At the r²SCAN level, Ni5Rh4 [I4/mmm] shows a states at the Fermi level of 0.90 per eV per atom.